Simulation summary

r2SCAN+rVV10 predicts that a surface Ga atom (bonded to 4 O, and to N of the adsorbate; 2.0 Å below the adsorbate-free surface's top heavy atom) beside intact adsorbed Zr(NMe2)4 on bare amorphous InGaZnO4 (coverage 0.86 per nm²) (remark: one small patch, and a learned potential made the glass; partly dissociated, with a bond stretched by over 18%) has a shortest bond length Ga-O of 1.84 Å, a longest bond length Ga-O of 2.03 Å and a bond length Ga-N (to the adsorbate) of 2.04 Å.